DFT results

Mg3Ag2Al4 in C2/m by r²SCAN => interband ε2 (0.5 eV) 118, interband ε2 (0.75 eV) 107, interband ε2 (1 eV) 76, interband ε2 (1.25 eV) 58, interband ε2 (1.5 eV) 39, interband ε2 (2 eV) 22
ScVP in P4/nmm by r²SCAN => interband ε2 (0.5 eV) 39, interband ε2 (0.75 eV) 36, interband ε2 (1 eV) 31, interband ε2 (1.25 eV) 26, interband ε2 (1.5 eV) 25, interband ε2 (2 eV) 18